Calculated properties

amorphous In-Ga-Zn oxide (In:Ga:Zn = 2:1:1), O atom (bonded to 3 In and 1 Ga; 3.49 Å from the defect) at an O vacancy (charge 0; the missing O was bonded to 2 In and 1 Ga; nearest metals Ga at 1.6 Å, In at 1.7 Å, In at 2.2 Å, Zn at 3.8 Å and In at 3.9 Å) by r2SCAN meta-GGA (remark: such values missed their lab check; a learned potential made the glass) -> ¹⁷O quadrupolar coupling constant C_Q 2.74 MHz, quadrupole asymmetry parameter η 0.49